## slab model of the tetragonal Hf₀.₅Zr₀.₅O₂ (100) surface (P42/nmc, free-standing, 8 cation layers), indexed on a 3.6 × 3.6 × 5.2 Å cell, Hf and Zr in alternate planes, in-plane lattice relaxed, with areas as cut, bare
one-shot HSE06 on r²SCAN+rVV10 orbitals and geometries results
remark: not checked against measurements; the film left that phase as it relaxed, and what it became depends on the search; the k-mesh can miss a band edge
mean ionization potential (IP) of the top and bottom surfaces: 7.61 eV
E_vac − E_CBM averaged over both faces: 1.98 eV
calculated band-gap energy (counting any surface states): 5.63 eV

## a free-standing (101) film of 8 cation layers cut from polar orthorhombic (Pca21) HfO2, polar axis c, with 2 × (O replaced by 2 F) on each face per 36 Å² cell
r²SCAN+rVV10 results
remark: not checked against measurements; it may have no barrier to the lower form; only metastable; the k-mesh can miss a band edge
ionisation energy of the positively polarised face: 8.07 eV
VBM depth below the vacuum level of the negative polar face: 9.70 eV
EA (positive polar face): 4.11 eV
electron affinity of the negative polar surface: 5.75 eV
calculated band-gap energy (counting any surface states): 3.96 eV

## unsupported 8-cation-layer (111) slab cleaved from ferroelectric o-ZrO₂ (Pca21), polar along c, F⁻ addition (positive face) paired with O-to-F exchange (negative face), 1 of each per cell, in-plane area 46 Å²
r²SCAN+rVV10 results
remark: not checked against measurements; the k-mesh can miss a band edge
ionisation energy of the positively polarised face: 7.14 eV
VBM depth below the vacuum level of the negative polar face: 6.84 eV
EA (positive polar face): 3.03 eV
electron affinity of the negative polar surface: 2.74 eV
calculated band-gap energy (counting any surface states): 4.11 eV